crystal; space group; theory; Fröhlich binding energy for holes [meV]; large-polaron binding energy for electrons [meV]
La3AgSnSe7; P63; r2SCAN; 30; 33
rutile SnO₂; -; r2SCAN; 188; 72
YAl7N8; Cm; r2SCAN; 311; 71
monoclinic Li₂SnO₃; C2/c; r2SCAN; 442; 158
Hg3BeTe4; I-42m; r2SCAN; 8; 3
ordered Mg₀.₂Cd₀.₈O; I4̄; r2SCAN; 119; 32
NaErS₂; R3̄m; r2SCAN; 85; 72